{"formula": "reaction RuCp2* → Ru(cyclo[CCHCHCHCH])(Cp)* + H* on Ru(0001) precovered with 10.1 H per nm²", "case": "1.59 nm² cell", "xc": "harmonic transition-state theory on rev-vdW-DF2", "remark": "this method missed its lab check on clean surfaces' barriers; the search may have missed a lower arrangement of the layer; may be too fast, as any rise to the separated fragments isn't counted", "lg(k_fwd/s⁻¹) at 200 °C": 13.0, "lg(k_fwd/s⁻¹) at 300 °C": 12.9, "lg(k_fwd/s⁻¹) at 400 °C": 12.9}
{"formula": "a-InGaZnO4 obtained at a quenching rate of 270 K ps⁻¹", "case": "O atom (bonded to 2 Ga and 1 Zn; 2.50 Å from the defect) at an O vacancy (charge 0; the missing O was bonded to 2 In, 1 Ga and 1 Zn; nearest metals Zn at 1.8 Å, In at 1.9 Å, In at 2.7 Å, Ga at 3.3 Å and Ga at 3.5 Å)", "xc": "r²SCAN", "remark": "such values missed their lab check; a learned potential made the glass; includes a lasting rearrangement of the glass", "¹⁷O quadrupole coupling constant (C_Q) [MHz]": 4.95, "EFG asymmetry parameter η": 0.34}
{"formula": "third transition state in the aqueous cleavage of the Si-N bond of Si(NH2)2F-NHSiH3 (a cluster model of silicon nitride) by water", "case": "6 further explicit waters, in pure water, associative path; at this point: 2 H transfers", "xc": "ωB97M-V/SMD//B3LYP-D4", "Wiberg index of the scissile Si–N bond to the leaving group": 0.79, "intrinsic atomic orbital partial charge on the central silicon atom [e]": 1.81, "leaving N atom charge (IAO) [e]": -1.18}
{"formula": "H3O⁺-mediated Si–C bond hydrolysis in Si(OSiH3)(OH)2–CH3 (low-k SiCOH cluster model) in aqueous solution", "case": "3 further explicit waters, etchant at 1 mol/L, dissociative path", "xc": "ωB97M-V/C-PCM//B3LYP-D4", "remark": "this method missed its lab check; the change with temperature is unreliable; probably too high, as the hydronium must stay beside the bond", "decadic logarithm of the Eyring–Polanyi rate per bond in s⁻¹ at 80 °C with etchant at 1 mol dm⁻³": -14.5, "decadic logarithm of the Eyring–Polanyi rate per bond in s⁻¹ at 160 °C with etchant at 1 mol dm⁻³": -11.3}
{"formula": "Cl replacing one P atom in isolated phosphorene", "xc": "r2SCAN+rVV10 + SOC", "remark": "such values missed their lab check", "acceptor ionization energy (−/0) [eV]": 1.29, "(−/0) level's depth below the conduction band minimum [eV]": -0.26, "(0/-1) transition level referenced to vacuum [eV]": -3.90}
{"formula": "diamond-cubic Ge", "case": "point defect Mo_Ge, net spin 2 μB at charge 0 and 1 μB at charge -1", "xc": "DD-r2SCAN", "remark": "the spin is unsure; one charge would lose its carrier to a band", "ΔQ in the one-dimensional configuration coordinate diagram (0/-1) [amu^½ Å]": 1.15, "max. atomic displacement, 0/-1 [Å]": 0.05}
{"formula": "gas-phase reaction AsH2(iPr) → AsH3 + propene", "xc": "ωB97M-V//PBE0-D3(BJ)", "remark": "not checked against measurements", "ΔH‡_298K for a single step [kJ mol⁻¹]": 267.8, "Gibbs activation energy of the one-step reaction at 298 K and 1 bar [kJ mol⁻¹]": 267, "Gibbs activation energy of the one-step reaction at 500 K and 1 bar [kJ mol⁻¹]": 266, "Gibbs activation energy of the one-step reaction at 700 K and 1 bar [kJ mol⁻¹]": 265}
{"formula": "amorphous gallium zinc oxide with an atomic Ga:Zn ratio of 1:5", "case": "Zn atom (bonded to 4 O; 3.52 Å from the defect) at an O vacancy (charge 0; the missing O was bonded to 4 Zn; nearest metals Zn at 1.5 Å, Zn at 1.7 Å, Zn at 2.0 Å, Zn at 2.1 Å and Zn at 2.8 Å)", "xc": "HSE06 on r2SCAN geometries", "remark": "such values missed their lab check; a learned potential made the glass", "⁶⁷Zn C_Q [MHz]": -18.3}
{"formula": "hexagonal BN", "case": "point defect P_B", "xc": "DD-RSH-CAM", "remark": "a further charge may be stable", "highest stable charge q [e]": 2, "lowest thermodynamically stable charge state [e]": 0.00}
{"formula": "decomposition of adsorbed SiCl3OC(CH3)(CHC(CH3)(O)) to adsorbed acetylacetonate and adsorbed SiCl3 on the silicon-terminated (011) surface of IrSi (indexed with b < a < c)", "case": "acac: acetylacetonate", "xc": "rev-vdW-DF2", "remark": "not checked against measurements; a lower, chelated state may have been missed", "reaction energy for separately adsorbed reactants and products [eV]": -0.81}
{"formula": "an O vacancy in a stack of amorphous Al2O3 between Ru(0001) electrodes", "case": "3.6 Å from the electrode's outer plane at interface 2, in the amorphous Al2O3, at a site bonded to 3 Al, 10.5×10¹³ per cm²", "xc": "LAK", "remark": "one site in one model; not checked against measurements", "E_form (E_F = electrode Fermi level, μ referenced to molecular O2) [eV]": 6.55, "ΔE(O at this site → O interstitial inside the metal electrode), negative if downhill [eV]": 7.57, "O transfer energy from this site to the nearer interface (negative = favourable) [eV]": 3.42}
{"formula": "α-quartz SiO2", "case": "point defect Ge_Si, charge -1, spin 1/2, about C1 symmetry, nucleus: Si with 4 O at 1.60 to 1.64 Å, 2.97 Å from the atom with the most spin", "xc": "DD-PBE0 on HSE06 geometries", "remark": "a lower, rearranged state exists; the isotropic part lacks core polarization", "²⁹Si isotropic hyperfine coupling constant [MHz]": 13.3, "b(²⁹Si) (A∥ = a + 2b) [MHz]": -0.50}
{"formula": "Nb–I pair (neutral atoms, isolated)", "case": "lowest electronic state found, relative to the separate atoms", "xc": "scalar-relativistic PBE0", "remark": "not checked against measurements", "interatomic potential energy U(r) at r = 0.35 Å [eV]": 8435.7, "interatomic potential energy U(r) at r = 0.4 Å [eV]": 5791.5, "interatomic potential energy U(r) at r = 0.45 Å [eV]": 4160.7, "interatomic potential energy U(r) at r = 0.5 Å [eV]": 3096.7, "interatomic potential energy U(r) at r = 0.6 Å [eV]": 1786.9, "interatomic potential energy U(r) at r = 0.7 Å [eV]": 1039.6}
{"formula": "Au on Ti's site in amorphous TiSi", "case": "mean over sites", "xc": "RPBE on r2SCAN geometries", "remark": "not checked against measurements; a learned potential made the glass; some hops differ from the host atom's; only 1 site gave a value; sites were chosen for an easy hop of the host's atom", "binding energy of the solute–V_Ti pair at neighbouring sites (positive = bound) [eV]": 0.51, "excess activation energy of vacancy-mediated hopping over Ti's own (hop barrier difference less vacancy binding) [eV]": -0.80}
{"formula": "Si–O bond-breaking reaction between HF and the borosilicate glass model anion SiF3-OB(OH)3⁻ under aqueous conditions", "case": "3 further explicit waters, etchant at 1 mol/L, associative path", "xc": "PBE0-D3(BJ)/SMD//B3LYP-D4", "remark": "this method missed its lab check", "Gibbs free energy of the third intermediate (adduct) relative to the separated reactants at 25 °C [kJ mol⁻¹]": -13.8, "ΔG_IM4 relative to the sum of the isolated reactants (adduct, T = 25 °C) [kJ mol⁻¹]": -10.5, "Gibbs energy at 25 °C of the fifth transition state, in which the silicon–oxygen bond breaks, measured from the separate reactants [kJ mol⁻¹]": 6.8, "relative Gibbs energy of the post-reaction complex (25 °C, separated reactants as zero) [kJ mol⁻¹]": -14.5}
{"formula": "gaseous Ni(allyl)⁻", "case": "triplet, anion of: (allyl)nickel", "xc": "ωB97X-D3(BJ)", "zero-point energy correction [eV]": 1.848}
{"formula": "the reactant complex of the gas-phase oxidative addition Rh(EtCp)(CO) + HCl → RhH(EtCp)Cl(CO)", "case": "singlet", "xc": "ωB97X-D3(BJ)", "distance between the Cl and H atoms whose bond is broken in the reaction [Å]": 1.29, "Cl-H Mayer bond order (bond broken by the reaction)": 0.94, "Rh-Cl bond distance (bond that forms during the reaction) [Å]": 2.42, "MBO(Rh–Cl) for the bond formed during the reaction": 0.41, "Rh-H bond distance (bond that forms during the reaction) [Å]": 3.01, "MBO(Rh–H) for the bond formed during the reaction": 0.00}
{"formula": "B-Ta2O5", "case": "point defect Zr_Ta", "xc": "DD-RSH-CAM", "remark": "less sure for a partly filled d or f shell; a charge may not be stable; this method missed its lab check", "(0/+) level relative to the valence band maximum [eV]": 1.58, "donor ionization energy (0/+) [eV]": 4.08, "acceptor ionization energy (−/0) [eV]": 1.69, "(−/0) level's depth below the conduction band minimum [eV]": 3.96}
{"formula": "surface reaction SiH2Cl* → SiHCl* + H* on the Si-terminated MnP-type RhSi(011) surface (axes b < a < c)", "xc": "optB88-vdW//rev-vdW-DF2", "remark": "the same calculation in rev-vdW-DF2 missed its lab check", "activation barrier relative to the adsorbed reactant [eV]": 0.41}
{"formula": "polar orthorhombic (space group No. 29) ZrO2 co-substituted with Y (6.25% of cation sites) and Ti (3.12% of cation sites) plus compensating O-site vacancies (1.56% of O sites)", "case": "stress-free, one quasi-random Zr29Y2TiO63 cell", "xc": "GGA-PBEsol", "remark": "not checked against measurements", "a-axis length [Å]": 5.251, "lattice parameter b [Å]": 5.070, "lattice constant c [Å]": 5.094}
{"formula": "adsorbed H2O on ε-TaN(10-11) (N termination)", "xc": "rev-vdW-DF2", "remark": "this method missed its lab check", "adsorbate binding energy (negative = attractive) [eV]": -1.29}
{"formula": "the gas-phase dissociation GeCl4(NH3)⁻ (in loosely held pieces) → GeCl3(NH3)⁻ (as loosely held pieces) + Cl", "xc": "ωB97M-V//ωB97X-D3(BJ)", "remark": "not checked against measurements", "fragmentation energy at 0 K [eV]": 1.78}
{"formula": "hexagonal GaN", "case": "point defect As_N, neutral, 1e20 defects/cm³", "xc": "r2SCAN + T-matrix and Boltzmann transport", "remark": "this method missed its lab check", "average mass-only phonon-defect scattering rate at 1 THz [ns⁻¹]": 0.035, "average mass-only phonon-defect scattering rate at 1.5 THz [ns⁻¹]": 0.19, "average mass-only phonon-defect scattering rate at 2 THz [ns⁻¹]": 0.66, "average mass-only phonon-defect scattering rate at 3 THz [ns⁻¹]": 4.7, "average mass-only phonon-defect scattering rate at 4 THz [ns⁻¹]": 25, "average mass-only phonon-defect scattering rate at 6 THz [ns⁻¹]": 12}
{"formula": "the gas-phase dissociation AlH2(OMe)⁻ → AlH(OMe)⁻ + H", "xc": "ωB97M-V//ωB97X-D3(BJ)", "remark": "not checked against measurements", "fragmentation energy at 0 K [eV]": 2.44}
{"formula": "La-doped wurtzite Al0.67Sc0.33N with La on 8.33% of cation sites", "case": "(0001) film at -1% biaxial strain, one quasi-random Al28Sc16La4N48 cell", "xc": "r2SCAN+rVV10", "remark": "this method missed its lab check", "thickness-mode electromechanical coupling coefficient kt² [%]": 13.7}
{"formula": "clean Co(0001)", "case": "reaction Ru(EtCp)2 → C14H17Ru* + H* (by C-H scission; Ru(EtCp)2 = bis(ethylcyclopentadienyl)ruthenium), 0.84 nm² cell", "xc": "r2SCAN+rVV10", "remark": "this method missed its lab check on barriers; a lower, reacted state exists; crowded by its periodic images; the saddle may be that of another motion", "ΔE‡ (from the adsorbed state) [eV]": 0.69}
{"formula": "Hf0.5Zr0.5O2:(Y,Ta) in the polar Pca2₁ phase, on 6.25% and 6.25% of cation sites respectively", "case": "stress-free, one quasi-random Hf14Zr14Y2Ta2O64 cell, uniform polarization reversal with oxygen crossing the cation planes, through Pbcm", "xc": "GGA-PBEsol", "remark": "the same calculation in r2SCAN+rVV10 missed its lab check; real films switch at far lower fields", "forward intrinsic coercive field (maximum-slope estimate from the switching path) [MV/cm]": 16.7, "intrinsic E_c from the steepest slope of the path (backward) [MV/cm]": 16.7}
{"formula": "cubic NiAl", "sg": "Pm-3m", "case": "(6 5 -1)-oriented surface, unreconstructed, vicinal to (110)", "xc": "RPBE on rescaled PBEsol geometries", "remark": "not checked against measurements", "γ_surf [J/m2]": 1.6}
{"formula": "gas-phase dissociative electron attachment e⁻ + TiCpH3 → TiH3 + Cp⁻", "xc": "ωB97M-V//ωB97X-D3(BJ)", "remark": "not checked against measurements; unsure, as CCSD(T) disagrees", "thermodynamic threshold (T = 0 K) [eV]": 2.02}
{"formula": "germanium dangling bond with two Si back-bonds and one Ge back-bond near the SiO2/Si0.75Ge0.25(001) interface, Si0.75Ge0.25 relaxed", "case": "1.4 Å into the Si0.75Ge0.25 from interface 1", "xc": "HSE", "remark": "one site in one model; this method failed its lab check on Si and SiC", "E_T,vert(+1→0) − E_V(Si0.75Ge0.25) [eV]": 0.44, "structural relaxation energy after vertical charging, q = +1 to q = 0 [eV]": 0.28, "E_T,vert(0→+1) − E_V(Si0.75Ge0.25) [eV]": -0.20, "structural relaxation energy after vertical charging, q = 0 to q = +1 [eV]": 0.36, "ΔQ = (Σ m_i ΔR_i²)^½ between charge states +1 and 0 [amu^½ Å]": 4.0}
{"formula": "(110) face of silicon whose topmost atoms each carry a single hydrogen atom", "case": "O atom (in C5H9O2; bonded to H and C; donating an H bond to O) of reacted acetylacetone (enol) (turned into C5H9O2 (with H from the slab, on Si)), coverage 0.80 per nm²", "xc": "r2SCAN ΔSCF on r2SCAN+rVV10 geometries", "remark": "other products may be lower", "O 1s binding energy (referenced to the vacuum level of the adsorbate-free surface, calibrated to one measured line) [eV]": 537.77}
{"formula": "tetragonal CaRh2P2", "sg": "I4/mmm", "case": "r2SCAN structure", "xc": "r2SCAN + SOC", "ρ₀λ product along a (constant mean free path approximation) [×10⁻¹⁶ Ω m²]": 30.5, "(ρ₀λ)_c, constant mean free path [×10⁻¹⁶ Ω m²]": 12.7, "resistivity-mean free path product ρλ in the constant-λ approximation (from the orientationally averaged conductivity) [×10⁻¹⁶ Ω m²]": 20.8}